(110)-oriented orthorhombic Rb2Se2S surface (Cmc21) | r2SCAN+rVV10 | IP: 3.98 eV
(110)-oriented cubic strontium zirconate surface | r2SCAN+rVV10 | IP: 6.07 eV
FeSbS (P21/c), (010) surface, no spin | r2SCAN+rVV10 | IP: 4.88 eV
tetragonal Ba6Al2O8(O2) (I4/m), (101) surface | DFT-r2SCAN | IP: 3.90 eV
(010)-oriented monoclinic CdZn2S3 surface (Cc) | DFT-r2SCAN | IP: 6.22 eV
CuAu-ordered CuInS2 (P-4m2), (001) surface | r2SCAN+rVV10 | IP: 5.08 eV [experiment: CuInS2 (I-42d): ionisation energy = 5.05 eV]
wulfenite (lead molybdate), (101) surface | DFT-r2SCAN | IP: 6.20 eV
(100)-oriented orthorhombic K2HfSe3 surface (Cmc21) | r2SCAN+rVV10 | IP: 3.95 eV
(11-1)-oriented monoclinic Cs2SiS3 surface (C2/m) | DFT-r2SCAN | IP: 4.24 eV
(001)-oriented tetragonal Tl2MnCl4 surface (I4/mmm) | r2SCAN+rVV10 | IP: 5.65 eV
(10-2)-oriented monoclinic Na2AgF4 surface (P21/c) | DFT-r2SCAN | IP: 6.25 eV
(001)-oriented orthorhombic Rb2ErCl5 surface (Pnma) | r2SCAN+rVV10 (remark: 4f levels left out) | IP: 6.74 eV
(110)-oriented wittichenite BiCu3S3 surface | DFT-r2SCAN | IP: 5.03 eV [experiment: BiCu3S3 (P212121): ionisation energy = 4.98 eV (XPS)]
Ba5Nb4O15 (P-3m1), (0001) surface | r2SCAN+rVV10 | IP: 5.12 eV
(100)-oriented orthorhombic Cs2BaNb2O7 surface (Fmm2) | DFT-r2SCAN | IP: 3.33 eV
(100)-oriented zircon-type lutetium arsenate surface | DFT-r2SCAN | IP: 7.87 eV
TaNb2O7F (Cmmm), (100) surface | DFT-r2SCAN | IP: 7.48 eV
(110)-oriented orthorhombic ordered SbTe0.5Se2.5 surface (Cmcm) | r2SCAN+rVV10 | IP: 5.25 eV
(10-1)-oriented monoclinic Sr2SiS4 surface (P21/m) | DFT-r2SCAN | IP: 4.74 eV
(010)-oriented orthorhombic ordered Ba0.5Sr0.5La2O4 surface (Pmc21) | DFT-r2SCAN | IP: 4.91 eV
CaSn(BO3)2 (R-3), (01-12) surface | DFT-r2SCAN | IP: 7.67 eV
(001)-oriented orthorhombic CrCl2F surface (Immm) | r2SCAN+U+rVV10 | IP: 7.61 eV
orthorhombic gadolinium indate (GdInO3) (Ibca), (111) surface | DFT-r2SCAN | IP: 5.81 eV
monoclinic silver indium molybdate (AgInMo2O8) (C2/c), (001) surface | DFT-r2SCAN | IP: 6.47 eV